formula; system; method; remark; result
lone V atom on free-standing graphene with a divacancy edge-decorated by one H per rim atom (4 rim atoms); initial adsorption site, periodic layer of 74 atoms per supercell; r2SCAN+rVV10; -; vacuum level on the atom's side minus Fermi level 4.15 eV
single Mo adatom on a single pseudomorphic layer of Co on Rh(111); -; GGA-PBEsol; "the adatom is metastable, as it's lower once it enters or rearranges the surface; it's partly embedded in the top layer; the added element's arrangement is assumed"; "closest Co separation at the energetically most favourable adsorption site 2.20 Å; vertical distance above the outermost atom of the clean surface, at the minimum-energy site 0.84 Å; Bader charge in the ground-state adsorption site 0.51 e; magnitude of the adatom's Hirshfeld magnetic moment (spin only) at the lowest-energy site 0.57 μB"